DFT results

| Formula | Symmetry | Case | Method | Remark | Result |
|---|---|---|---|---|---|
| ScCuO2 | - | (11-20)-cut slab, approximately 10 Å thick, with In on the outermost Sc sites | LDA | - | theoretical lowest direct bandgap 1.080 eV |
| rhombohedral MoCu5 | #167 | neutral vacant Cu site (next to 10 Cu and 2 Mo), 36-atom supercell | HSE06 | - | electronic density of states near the Fermi level (within about 0.4 eV) 0.530 states/eV per atom |
| Pd2AuBi4 | R-3m | neutral Pd-on-Au antisite, 28-atom cell, from the pure elements | HSE06 | doubtful: it includes the strain energy of another functional's geometry | E_form -0.51 eV |
| monoclinic V2CdCl6 | #12 | nanosheet, thickness 1 layer | r²SCAN+rVV10 | not the ground state | net magnetic moment μ 0.67 Bohr magnetons per atom |
| triclinic In3GaNAs3 | #1 | Si incorporated on the Ga sublattice, sublattice concentration 1/4 | r²SCAN | - | unit-cell parameter a 4.062 Å; b-axis lattice constant 6.957 Å; unit cell dimension c 7.039 Å; average distance from the impurity site to its closest neighbour 1.757 Å; relative change in volume per atom 0.184 % |
| orthorhombic V3C (010) surface | #62 | film thickness 16.4 Å | PBEsol | - | electronic density of states near the Fermi level (within about 0.2 eV) 0.931 states/eV per atom |
| CaZrP2 | R3m | (11-20) surface, 5.7 Å film | r²SCAN | - | average nearest-neighbor distance 2.605 Å; vertical distance between the film's topmost and bottommost nuclei 4.013 Å; separation of the closest pair of atoms 2.491 Å |
| K2NiF4-type Ba2ZrO4 | - | Zn incorporated on the Zr sublattice, sublattice concentration 1/5 | DD-r²SCANH | - | theoretical widest gap in the density of states around EF 3.184 eV; theoretical gap between the highest occupied and lowest unoccupied levels 1.945 eV; total magnetization of the cell 2 μ_B; largest atomic spin magnetic moment 0.750 μ_B |
| Ni2AuZn | I-4m2 | - | MGGAC | - | electronic density of states near the Fermi level (within about 0.2 eV) 0.972 states/eV per atom; average band velocity magnitude at EF 2.606 10⁵ m/s |
| tetragonal SrMg2Ag4 | #139 | - | mTASK | doubtful | electronic density of states near the Fermi level (within about 0.2 eV) 0.283 states/eV per atom |
| hexagonal Zr6CuTe2 | #189 | - | r²SCAN+SOC | - | electronic density of states near the Fermi level (within about 0.2 eV) 0.504 states/eV per atom |
| monoclinic Sn5Se5S (100) surface | #12 | film thickness 6.1 Å | PBEsol | - | γ_surf 0.64 J m-2 |
| trigonal TiMoSiC3 | #156 | neutral Mo on the Ti site (site 1 of 2), 48-atom cell, chemical potentials of the pure elements | HSE06 | doubtful: it includes the strain energy of another functional's geometry | E_form 2.69 eV |
| monoclinic ZrV2Te6 | #12 | nanosheet, number of layers: 2 | r²SCAN+D3(BJ) | - | average nearest-neighbor distance 2.731 Å; thickness excluding van der Waals radii 10.36 Å; mean interlayer distance 6.727 Å |
| tetragonal Ag2Cu3 (100) surface | #123 | film thickness 9.7 Å | LDA | doubtful: it includes the strain energy of another functional's geometry | γ_surf 1.62 J m-2 |
| orthorhombic Y2ScRh3 (100) surface | #65 | film thickness 9.4 Å | PET-OMat-S (machine-learned potential) | - | γ_surf 1.27 J m-2 |